First-principles data

At the r2SCAN+rVV10 level, rhombohedral NpKCs2Cl6 (No. 166) shows a Np atomic magnetic moment μ(Np) of 3.66 Bohr magnetons.
According to r²SCAN, tetragonal RhCo2Ti3 (No. 123) has a Co atomic magnetic moment μ(Co) of 1.49 Bohr magnetons and a Rh atomic magnetic moment μ(Rh) of 0.11 Bohr magnetons.
At the r2SCAN+U level, orthorhombic FeCa2O4 (No. 55) shows a Fe atomic magnetic moment μ(Fe) of 3.34 Bohr magnetons.
At the r²SCAN level, CaAlTeO6 (P-31c) shows an O atomic magnetic moment μ(O) of 0.15 Bohr magnetons.
According to r2SCAN+rVV10, monoclinic RhMn2S6 (No. 12) has a Mn atomic magnetic moment μ(Mn) of 2.97 Bohr magnetons and a Rh atomic magnetic moment μ(Rh) of -0.10 Bohr magnetons.
At the r2SCAN+U+rVV10 level, monoclinic CrNaK2Br6 (No. 14) shows a Cr atomic magnetic moment μ(Cr) of 2.91 Bohr magnetons.
According to r²SCAN, K4CdPu3O12 (Im-3m) has a Pu atomic magnetic moment μ(Pu) of 1.96 Bohr magnetons.
According to r²SCAN, tetragonal Rh2FeMg (No. 123) has a Mg atomic magnetic moment μ(Mg) of -0.04 Bohr magnetons, a Fe atomic magnetic moment μ(Fe) of 3.43 Bohr magnetons and a Rh atomic magnetic moment μ(Rh) of 0.68 Bohr magnetons.